Calculated properties

formula	symmetry	system	method	result
CuC3NH4I	-	sheet	GGA-PBEsol	electron affinity 3.5 eV
orthorhombic LiMg2InSe4	Ama2	-	GGA-PBEsol	hole mass (harmonic mean over directions) 0.491 m_e; median energy of the optical transitions 5.421 eV
CaPdAuAg	I-4m2	(100) surface, 4.2 Å film	HISS	density of states within about 0.2 eV of the Fermi level 0.245 states/eV per atom
LaAgPb	-	(11-20) film, about 7 Å thick	TM	density of states within about 0.2 eV of the Fermi level 0.809 states/eV per atom